* α-Al2O3 (R-3c), Zr on Al's site, charge -1, spin 1, about C3 symmetry, nucleus: Al with 6 O at 1.84 to 1.97 Å, 4.76 Å from the atom with the most spin, mean of 3 alike: r2SCAN on HSE06 geometries (remark: the isotropic part lacks core polarization) isotropic hyperfine parameter a for ²⁷Al 3.27 MHz, ²⁷Al dipolar hyperfine coupling b (A∥ = a_iso + 2b) 0.26 MHz